Calculated properties

When the palladium indium sulfide Pd3In2S2 (No. 166) is calculated with DFT (PBEsol), the near-Fermi-level density of states (DOS, window half-width ≈ 0.4 eV) is 0.426 states/eV per atom.

We ran DFT (PBEsol) on W2Si10C11N (No. 1) and found that its near-Fermi-level density of states (DOS, window half-width ≈ 0.4 eV) is 0.415 states/eV per atom.

When the (100) surface plane of Ba-Ir-Ga-Sn compound BaIr2GaSn (No. 129) (8.9 Å film) is calculated with WC (remark: doubtful: it includes the strain energy of another functional's geometry), the surface energy σ is 1.11 J/m².

We ran r2SCAN+D3(BJ) on a neutral hydrogen interstitial in scandium hafnium nitride ScHf3N2 (No. 164) (36-atom cell, from the pure elements) and found that its defect formation enthalpy ΔH_f is -1.24 eV.

We ran hybrid DFT (HSE06) on Sn8Ge7Si (No. 1) (remark: doubtful) and found that its near-Fermi-level density of states (DOS, window half-width ≈ 0.4 eV) is 0.058 states/eV per atom.

When the Fe-Pt-Ni compound Fe2Pt2Ni5 (No. 12) is calculated with DFT (r2SCAN), the a-axis length is 13.19 angstrom, the lattice parameter b is 2.618 angstrom, the lattice parameter c is 6.913 angstrom, the D_calc is 12.10 g/cc, the mean nearest-neighbour distance is 2.477 angstrom and the lattice parameter β (conventional cell) is 113.9 °.

When a neutral O interstitial in Rh5GaS8 (I-4m2) (28-atom cell) is calculated with DFT (r2SCAN), the largest atomic shift in the host crystal is 1.410 angstrom.

We ran HSE12+SOC on TaRhCoZn (I-4m2) and found that its calculated bandgap is 0.00 eV.

When substitutional sodium on the lanthanum site in lanthanum bismuth oxide La2BiO2 (No. 139) (1 in 10) is calculated with DFT (r2SCAN), the a-axis length is 4.089 angstrom, the lattice parameter c is 14.88 angstrom, the doped-site bond distance d_avg, averaged over the 4 nearest neighbours is 2.365 angstrom and the volume change per atom is 5.145 %.

We ran DFT (PBEsol) on a (100) slab of Ru-Al compound RuAl8 (about 13 Å thick ({110} on the underlying cubic axes)) and found that its WF is 3.95 eV.

We ran PET-MAD-S 1.6 (machine-learned potential) on HgZnSSe (Pm) and found that its lowest zone-center optical phonon frequency (negative if imaginary) is 15.69 cm^-1.

We ran Hartree-Fock on the lanthanum indium zinc telluride LaInZnTe3 (No. 11) and found that its mean atomic volume is 45.3 Å³/atom.

When the Zr-Au-Zn compound ZrAuZn2 (No. 63) is calculated with r2SCAN+rVV10+SOC, the near-Fermi-level density of states (DOS, window half-width ≈ 0.4 eV) is 0.435 states/eV per atom.

We ran DFT (PBEsol) on Zn2SnSiN4 (No. 31) and found that its CBM effective mass is 0.20 m_e.

We ran PBEsol+D3(BJ) on the (110) surface of Cs5HF4 (I4/m) (13.4 Å film) (remark: doubtful) and found that its calculated smallest direct gap is 3.802 eV.

When the Mg-Ir-Pt-In compound Mg4IrPtIn2 (No. 187) is calculated with PET-OMAD-S (machine-learned potential), the mean atomic volume is 19.2 Å³/atom.

We ran TASK on neutral antisite aluminum on the gold sublattice in Hf-Au-Al compound HfAuAl (No. 216) (48-atom cell) (remark: doubtful: the moment doesn't fit the electron count, so bands are partly filled on this k-mesh) and found that its cell spin magnetic moment is 1.25 μ_B and its maximum local spin moment is 0.097 μ_B.

We ran PET-OMat-S (machine-learned potential) on Mn6Co5Ga (Cmmm) and found that its mean atomic volume is 12.1 Å³/atom.

When the (100) surface of AlSnS2 (I4/mcm) (15.6 Å film) is calculated with PET-OMat-S (machine-learned potential), the surface energy σ is 0.07 J/m².

When substitutional lutetium on the silver site in silver carbonate (Ag2CO3) (No. 11) (1 in 12) is calculated with DD-r2SCANH, the calculated maximum bandgap in the neighbourhood of the Fermi energy is 2.096 eV and the calculated energy gap between occupied and unoccupied states is 2.096 eV. Measurements on undoped Ag2CO3 (monoclinic, P21/m) find a band gap of 2.5 eV.

We ran DFT (r2SCAN) on substitutional lithium on the manganese site (next to 12 Ni) in Mn-Fe-Co-Ni compound Mn2FeCo2Ni7 (No. 99) (1 in 8) and found that its near-Fermi-level density of states (DOS, window half-width ≈ 0.4 eV) is 0.708 states/eV per atom, its spin polarization around the Fermi energy is -48.68 %, its cell spin magnetic moment is 68.92 μ_B and its maximum local spin moment is 3.632 μ_B.

When a sheet of MnS2 (R-3m) (2 layers) is calculated with r2SCAN+rVV10, the magnetic moment is 1.00 μB per atom.

We ran r2SCAN+rVV10 on a neutral Ta vacancy (next to 4 Mo and 4 Ta) in Ta3Mo (Fm-3m) (32-atom cell) and found that its near-Fermi-level density of states (DOS, window half-width ≈ 0.4 eV) is 0.977 states/eV per atom.

When the (110) surface plane of Pd-Au-Zn compound Pd2AuZn (No. 225) (4.4 Å film) is calculated with hybrid DFT (HSE06), the near-Fermi-level density of states (DOS, window half-width ≈ 0.2 eV) is 0.211 states/eV per atom.

We ran MACE-MPA-0 (machine-learned potential) on substitutional titanium on the gallium site in wurtzite gallium phosphide (1 in 18) and found that its substitutional energy is 0.22 eV.

When substitutional hydrogen on the oxygen site (next to 1 Fe and 1 Hf) in lead iron hafnium oxide PbFe2HfO6 (No. 38) (5.56% H) is calculated with r2SCAN+rVV10 (remark: not the ground state; doubtful: it relaxed to a cell whose proportions differ from the given one's by over 8%), the calculated maximum bandgap in the neighbourhood of the Fermi energy is 0.953 eV and the calculated energy gap between occupied and unoccupied states is 0.138 eV.

When a free-standing 2D crystal of BiSF (No. 62) (1 layer) is calculated with r2SCAN+D3(BJ), the CBM effective mass is 0.34 m_e.

When a free-standing 2D crystal of WSTe (No. 44) (2 layers) is calculated with r2SCAN+D3(BJ), the calculated smallest direct gap is 1.331 eV.

When Cu6InGa (P-6m2) is calculated with r2SCAN+SOC, the near-Fermi-level density of states (DOS, window half-width ≈ 0.4 eV) is 0.300 states/eV per atom.

We ran GAM on the (11-20) surface plane of beryllium zinc sulfide BeZn4S5 (No. 160) (3.7 Å film) and found that its CBM depth below vacuum is 3.03 eV.

We ran DFT-LDA on substitutional bromine on the chlorine site in a sheet of lithium hafnium chloride (Li2HfCl6) (1 in 24) and found that its ionization potential is 8.07 eV.

When the (010) surface plane of lanthanum yttrium antimonide LaY5Sb6 (No. 12) (6.5 Å film) is calculated with DFT-LDA (remark: doubtful: it includes the strain energy of another functional's geometry), the surface energy σ is 1.34 J/m².